First-principles data

| Formula | Symmetry | Theory | Volume per atom [Å³ per atom] |
|---|---|---|---|
| Ca4Mg3Zn | P4/mmm | DFT (r2SCAN) | 29.5 |
| A15 Mo3Sn | Pm-3n | DFT (r2SCAN) | 16.5 |
| Na3CeNp2Te6 | C2/m | r²SCAN+rVV10 | 33.0 |
| Y4Rh9Ge5 | R-3m | DFT (r2SCAN) | 17.0 |